crystal & space group & system & functional & remark & result \\
\hline
mercury zinc sulfide (Hg$_3$ZnS$_4$) & I$\bar{4}$2m, No. 121 & - & HSE06 & - & net spin moment 0.00 μB per atom \\
Sr-Ni compound Sr$_2$Ni & P$\bar{3}$m1, No. 164 & - & r2SCAN+rVV10 & - & heat of formation 0.00 eV/atom \\
Ti-Ni-Cd compound Ti$_4$NiCd$_4$ & I4/mmm, No. 139 & (0 0 1) facet & r2SCAN & - & γ$_{surf}$ 0.91 J m-2 \\
niobium aluminum carbide (Nb$_3$Al$_3$C) & Fd$\bar{3}$m, No. 227 & He at an interstitial site (He$_\text{i}$) & r2SCAN & in a cell of 28 atoms & E$_b$ of one added He atom -3.62 eV; relaxation volume of one He interstitial 3.3 Å3 \\